optB86b-vdW on r2SCAN geometries gives a Sn-on-Ti substitution in TiN (Fm-3m) (remark: not checked against measurements) a dissolution energy of Sn with elemental bulk Sn and Ti as reference states of 6.93 eV.